DFT results

Calculations on a Ga atom (bonded to 4 O; 3.01 Å from the defect) at interstitial H (charge -1; as a hydroxyl; nearest metals Ga at 2.3 Å, Ga at 2.4 Å, Ga at 2.4 Å, Ga at 2.9 Å and Ga at 3.0 Å) in amorphous Ga-Zn oxide (Ga:Zn = 5:1) with HSE06 on r2SCAN geometries (remark: such values missed their lab check; a learned potential made the glass; metals trap two of the electrons, and in HSE06 such forms are almost never as stable as charge +1) yield a ⁷¹Ga C_Q of 35.9 MHz.
Calculations on an O atom (bonded to 1 Ga and 2 Zn; 3.94 Å from the defect) at an O vacancy holding one H (charge +1; as H on metal; the missing O was bonded to 2 In and 2 Zn; nearest metals Zn at 1.8 Å, In at 2.1 Å, In at 2.3 Å, Zn at 2.5 Å and In at 3.1 Å) in amorphous mixed oxide of indium, gallium and zinc in the atomic proportions 1:1:2 with r²SCAN (remark: not checked against measurements; a learned potential made the glass; without the cell's charged background, about 0.2 eV higher per unit of positive charge; with the core hole its sign may differ) yield an O 1s BE shift (initial state only) vs. mean O BE of the defect-free film of -0.55 eV and an initial-state O 1s core-level shift (CLS) from the same atom's binding energy in the pristine structure of -0.04 eV.
Calculations on gaseous MoMeF2 (name: difluoro(methyl)molybdenum) with r2SCAN-D4//ωB97X-D3(BJ) (remark: not checked against measurements) yield a VIE of 8.62 eV, a first adiabatic ionization energy of 8.30 eV, a VEA of 0.60 eV, an adiabatic electron affinity E$_{ea}$ of 0.98 eV and an anion VDE of 1.82 eV.
Calculations on the reaction [C4H10O3P]H* + MoO2Cl2 → [C4H10O3P]MoOCl2(OH)* at a full inhibitor layer of butylphosphonic acid (bound by BuPO3H2 + OH* → PC4H10O3* + H2O; 4.5 per nm²), less one molecule per cell, on hydroxylated ($\bar{1}$11) surface of monoclinic ZrO$_2$, with 4.5 bridging OH groups per nm² (1.33 nm² cell) with r2SCAN+rVV10 (remark: not checked against measurements; an unconfirmed saddle; the reference layer relaxed to a lower form) yield a ΔE$_{TS}$ (vs. separated reactants) of 0.69 eV and an activation barrier relative to the adsorbed state of 1.71 eV.
Calculations on the unimolecular gas-phase decomposition of the rearranged MoO$_2$H monocation to Mo(O)H⁺ + O with ωB97M-V//ωB97X-D3(BJ) (remark: not checked against measurements; unsure, as CCSD(T) disagrees) yield an energy of dissociation at 0 K of 6.35 eV.
Calculations on one additional F atom incorporated in an amorphous Mo$_2$C matrix (in one cell, at the most stable site, with nearby atoms Mo 2.11, Mo 2.12, Mo 2.19, Mo 2.26 Å away) with r²SCAN (remark: a learned potential made the glass) yield a q$_{Bader}$(F) of -0.79 e, an approximate volume change per added F atom of 6.6 Å³ and a greatest distance moved by a host atom (one of the molybdenum atoms) of 0.36 Å.
With r2SCAN-D4//ωB97X-D3(BJ), we obtain for gaseous Ga(iPr)3 (name: triisopropylgallium) (remark: this method's mean absolute error is over its lab check's limit) a VIE of 7.82 eV.
Calculations on the reaction N-H* + Hf(NEtMe)4 → N-Hf(NEtMe)3* + HNEtMe (Hf(NEtMe)4 = tetrakis(ethylmethylamido)hafnium) on amorphous Si$_3$N$_4$ with 4.3×10¹⁴ cm⁻² NH$_2$ and 4.3×10¹⁴ cm⁻² NH (2.33 nm² cell, gas at 10 Pa) with transition-state theory on ωB97M-V//r2SCAN+rVV10 (remark: r2SCAN+rVV10 missed its lab check on sticking probabilities; its edge-sharing tetrahedra may be unusually reactive; one patch of a glass that a learned potential made; the slab has a lower form) yield a log10(r$_{net}$ / s⁻¹) per site at 150 °C, competing reactions neglected of 4.0, a log10(r$_{net}$ / s⁻¹) per site at 250 °C, competing reactions neglected of 2.7, a log10(r$_{net}$ / s⁻¹) per site at 350 °C, competing reactions neglected of 1.5 and a log10(r$_{net}$ / s⁻¹) per site at 450 °C, competing reactions neglected of 0.6.